Calculated properties

When the silicon impurity atom on the (111) facet of cubic Cu (space group Fm-3m, cubic) (Si adatom in a terrace hcp hollow of the unreconstructed stepped (332) surface, 11.7 Å terraces separated by close-packed B steps with triangular microfacets, one adatom per 7.6 Å of step) is calculated with DFT-PBEsol, the height h above the ideal (unrelaxed) terrace is 1.66 Å and the minimum Si-Cu distance is 2.26 Å. We ran DFT-PBEsol on the cadmium impurity atom on the (111) facet of cubic Ni (space group Fm-3m, cubic) (Cd adatom at an hcp hollow site on the terrace, unreconstructed vicinal (557) surface, A-type steps, terrace width 12.0 Å, one Cd per 7.3 Å of step length) and found that its height h above the ideal (unrelaxed) terrace is 2.12 Å and its minimum Cd-Ni distance is 2.58 Å.